Task: estimate the r²SCAN0 result for C22H12S2 (space group P1).
Answer: theoretical E_g (direct) 2.475 eV